Computed values

We ran rev-vdW-DF2 on SiH3Br bound to the silicon-terminated (10-11) face of hexagonal-phase MoSi2 (remark: this method missed its lab check on binding energies) and found that its free energy of adsorption with harmonic vibrational contributions at 200 °C and 10 Pa is 0.72 eV, its free energy of adsorption with harmonic vibrational contributions at 300 °C and 10 Pa is 0.94 eV and its free energy of adsorption with harmonic vibrational contributions at 400 °C and 10 Pa is 1.16 eV.
When an O atom (bonded to 3 Zn; 2.94 Å from the defect) at an O vacancy holding one H (charge -1; as H on metal; the missing O was bonded to 1 In, 1 Ga and 1 Zn; nearest metals Ga at 1.8 Å, Zn at 2.1 Å, In at 2.3 Å, Zn at 2.9 Å and Zn at 3.2 Å) in amorphous InGaZnO4 with a low mass density of 5.24 g cm⁻³ is calculated with LAK on r2SCAN geometries (remark: such values missed their lab check; a learned potential made the glass; it may ionize in a larger cell; metals trap two of the electrons, and in HSE06 such forms are almost never as stable as charge +1), the ¹⁷O quadrupolar coupling constant C_Q is 3.47 MHz.